Calculated properties

r2SCAN+rVV10 predicts that ZnEt2 adsorbed on bare amorphous InGaZnO4 (intact molecule, surface coverage 0.86 nm^-2) (remark: one small patch, and a learned potential made the glass; at best metastable, as a reacted form is lower in r2SCAN+rVV10) has a Bader net charge on the adsorbed molecule or its fragments of 0.19 e and a VL shift upon adsorption of -0.69 eV.